r2SCAN predicts that a-In₂O₃:O_i (charge -2, as an oxide ion, with O bonded to In at 2.16 Å, In at 2.17 Å, In at 2.20 Å, In at 2.25 Å) (remark: a learned potential made the glass) has a highest harmonic wavenumber of the defect's atoms, with the host held of 529 cm-1 and a Bader charge of that O of -1.28 e.